First-principles data

According to DFT (LDA), LaAgMgAl<sub>4</sub> (P4/mmm) has an electronic DOS in a window of about ±0.2 eV centered on the Fermi energy of 0.373 states/eV per atom.
At the DFT (LDA) level, Pb5SnS6 (C2/m) (remark: doubtful: it includes the strain energy of another functional's geometry) shows an E<sub>f</sub> of -0.58 eV atom⁻¹.
At the vdW-DF-cx level, NbW<sub>3</sub>Se<sub>7</sub>Te (P3m1) shows an E<sub>f</sub> of -0.57 eV atom⁻¹.
At the DFT-PBEsol level, ScGe2NbO6 (Amm2) shows an ε(0) of 24.6.
According to DFT (LDA), BeMg<sub>2</sub>O<sub>3</sub> (Imm2) has a ⟨ε<sub>∞</sub>⟩ of 3.075 and a directionally averaged long-wavelength refractive index of 1.754.
According to PET-OMat-S (machine-learned potential), Cs2Na2HfTe4 (C222) (remark: without LO-TO splitting) has a highest Γ-point phonon frequency of 205 1/cm.
At the SevenNet-0 (machine-learned potential) level, K<sub>2</sub>HfCl<sub>2</sub>I<sub>4</sub> (C2/m) (-1.2% [001] uniaxial strain) shows a strain energy per atom of 0.237 meV per atom and a stress along the uniaxial loading direction (positive for tension) of -0.161 GPa.
At the DFT-r2SCAN level, Li<sub>3</sub>H<sub>3</sub>I<sub>2</sub>ClBr<sub>3</sub> (Cm) ((001) plane strained biaxially by +1%, remaining dimensions unchanged) (remark: without LO-TO splitting) shows a highest Γ-point phonon frequency of 2757 1/cm.